Calculated properties

compound & system & functional & remark & log10 of the rate constant of the reaction from the adsorbed state in s⁻¹ (250 °C) & log10 of the forward rate per site in s⁻¹, ignoring the reverse reaction (250 °C) \\
\hline
amorphous HfO2 with 6.7 OH per nm² & reaction SiH3Cl → SiH3* + Cl*, 1.19 nm² cell, gas at 10 Pa & transition-state theory on rev-vdW-DF2//r²SCAN+rVV10 & this method missed its lab check on sticking probabilities; a lower path may exist; an adduct forms first, over the path's highest saddle; one patch of a glass that a learned potential made & 12.6 & 2.7 \\